Computed values

Within r²SCAN, MgIn2O4 [P21/m] is found to have an average distance from Mg to its 5 nearest neighbors of 2.074 angstrom.